Simulation summary

Crystal, Symmetry, Case, Functional, Remark, Defect formation energy [eV]
ordered Sn0.5Si0.5O2, Cmmm, "neutral O self-interstitial, 24-atom cell, μ_i = μ_i(pure element)", SevenNet-0 (machine-learned potential), -, 1.57
CGe3, R3m, "neutral vacant C site, in the germanium-rich limit, using a cell of 28 atoms", AM05, doubtful: it includes the strain energy of another functional's geometry, -0.63
ordered Sn0.125Si0.875, P-43m, "neutral vacant Sn site, in the tin-rich limit, using a cell of 32 atoms", PBE, -, 3.20
aluminum oxide Al2O3, R-3, "neutral vacant Al site (site 3 of 3), in the aluminum-rich limit, using a cell of 40 atoms", r2SCAN, -, 11.80
HfZrO4, I-4m2, "neutral O vacancy (next to 1 Hf and 2 Zr), 30-atom cell, from the pure elements", MACE-MPA-0+D3(BJ) (machine-learned potential), -, 6.18
cobalt nickel silicide CoNiSi4, R-3m, "neutral antisite Si on the Ni sublattice, 24-atom cell, μ_i = μ_i(pure element)", AM05, doubtful: it includes the strain energy of another functional's geometry, 3.02
Hf4TiS2Se8, P3m1, "neutral Ti-on-Hf antisite (site 1 of 4), 45-atom cell, from the pure elements", PET-OMAD-S (machine-learned potential), doubtful: it includes the strain energy of another functional's geometry, 0.71
ordered AlSe0.5S0.5, -, "neutral vacant S site in a sheet, 36-atom cell, μ_i = μ_i(pure element)", PBE, doubtful: it includes the strain energy of another functional's geometry, 3.63
zirconium niobium carbide ZrNbC2, R-3m, "neutral C self-interstitial, 28-atom cell, μ_i = μ_i(pure element)", r2SCAN, -, 4.14
CaFe2PAs, I4mm, "neutral Fe vacancy, 25-atom cell, from the pure elements", SevenNet-0 (machine-learned potential), -, 1.04
Al2As2GaP, P3m1, "neutral vacant As site (next to 3 Al and 1 Ga), +1.5% biaxial epitaxial strain on (0001) (ordered-phase indexing), 24-atom simulation cell, elemental phases as reference", MACE-MPA-0+D3(BJ) (machine-learned potential), -, 3.41
CN2Nb3, P-6m2, "neutral vacant N site, 24-atom cell, μ_i = μ_i(pure element)", rev-vdW-DF2, doubtful: it includes the strain energy of another functional's geometry, 4.21
Al3Ga3N5P, P3m1, "neutral N self-interstitial, 36-atom cell, μ_i = μ_i(pure element)", PBEsol, -, -0.80
magnesium mercury zinc sulfide MgHgZn3S5, Cm, "neutral vacant S site (next to 3 Hg and 1 Zn), 30-atom cell, μ_i = μ_i(pure element)", PBEsol, -, 0.95
hafnium zirconium titanium oxide HfZr2TiO8, I-4, "neutral vacant O site (3-fold site), 24-atom cell, μ_i = μ_i(pure element)", SevenNet-l3i5 (machine-learned potential), -, 5.93
ordered MoS0.5Te1.5, P3m1, "neutral vacant S site, 24-atom cell, μ_i = μ_i(pure element)", r2SCAN+rVV10, doubtful: it includes the strain energy of another functional's geometry, 3.72
CdSeSnTe, R3m, "neutral antisite Sn on the Te sublattice, 28-atom cell, μ_i = μ_i(pure element)", revPBE, doubtful: it includes the strain energy of another functional's geometry, 1.29
Mo2S7SeTa2, P3m1, "neutral vacant Mo site (site 1 of 2), 36-atom cell, μ_i = μ_i(pure element)", PET-OMat-S (machine-learned potential), doubtful: it includes the strain energy of another functional's geometry, 5.98
CNTa4, P-3m1, "neutral vacant C site, 24-atom cell, μ_i = μ_i(pure element)", PET-OMat-S (machine-learned potential), -, 2.70
ordered GaP0.4As0.6, Cm, "neutral vacant As site (site 1 of 2), 30-atom cell, μ_i = μ_i(pure element)", PBEsol, doubtful: it relaxed to a cell whose proportions differ from the given one's by over 8%, 3.28
hafnium tantalum zirconium silicide HfTa2ZrSi4, Pmm2, "neutral vacant Hf site, 32-atom cell, μ_i = μ_i(pure element)", r2SCAN, -, 2.49
intermetallic Ti4Nb3Al9, P4/mmm, "neutral vacant Nb site (site 1 of 2), 32-atom cell, μ_i = μ_i(pure element)", PBEsol, -, 1.65
cubic Cs3AlF6, Fm-3m, "neutral Al vacancy, 40-atom cell, from the pure elements", PET-OMat-S (machine-learned potential), -, 16.33
rock salt InN, Fm-3m, "neutral O interstitial, in the nitrogen-rich limit, using a cell of 32 atoms", PBE, doubtful: it includes the strain energy of another functional's geometry, 0.82
ClO3Rb, R3m, "neutral vacant Rb site, 35-atom cell, μ_i = μ_i(pure element)", SevenNet-0 (machine-learned potential), -, 3.82
ordered Ga0.75Al0.25N, P3m1, "neutral F interstitial, 32-atom cell, μ_i = μ_i(pure element)", SevenNet-l3i5+D3(BJ) (machine-learned potential), -, 0.22
H2Mg2O3, P-3m1, "neutral O self-interstitial, 28-atom cell, μ_i = μ_i(pure element)", r2SCAN+D3(BJ), -, 1.71
ordered Ge0.5Si2.5N4, Pm, "neutral antisite Si on the N sublattice (site 8 of 8), 28-atom cell, μ_i = μ_i(pure element)", PET-OMat-S (machine-learned potential), -, 8.18
K2WO4, C2/m, "neutral O vacancy (site 1 of 3), 28-atom cell, from the pure elements", PBE, doubtful: it includes the strain energy of another functional's geometry, 4.93
magnesium cadmium zinc telluride Mg2CdZnTe4, Cm, "neutral vacant Te site (next to 3 Mg and 1 Zn), 32-atom cell, μ_i = μ_i(pure element)", PBE, -, 3.33
intermetallic LiPd, P-6m2, "neutral vacant Pd site, in the lithium-rich limit, using a cell of 36 atoms", rSCAN, doubtful: it includes the strain energy of another functional's geometry, 0.99
ordered Sc0.5Ga0.5N, P3m1, "neutral O interstitial, 36-atom cell, μ_i = μ_i(pure element)", PBE, doubtful: it includes the strain energy of another functional's geometry, 0.11